Simulation summary

* gaseous SnI4⁻, doublet, anion of: tin tetraiodide: ωB97X-D3(BJ) min. Sn-I distance (centre to ligand) 2.782 Å, max. central atom-ligand distance d(Sn-I) 2.797 Å, minimum I-Sn-I angle 108 °, largest I–Sn–I bond angle 111 °